Simulation summary

DFT (PBEsol) gives As_Si at the (211) twin boundary in C11b WSi₂ (one solute atom per 0.85 nm²) (remark: not checked against measurements) a segregation energy at the most stable site, relative to a substitutional site in bulk WSi₂ (negative = favorable segregation) of -0.65 eV.